{"formula": "Sb2TeS2", "sg": "R3m, rhombohedral", "xc": "r2SCAN+rVV10 and r2SCAN", "mean LO phonon frequency ωLO [meV]": 22}
{"formula": "ordered MgTe0.25Se0.75", "sg": "R3m, rhombohedral", "xc": "r2SCAN+rVV10 and r2SCAN", "mean LO phonon frequency ωLO [meV]": 41}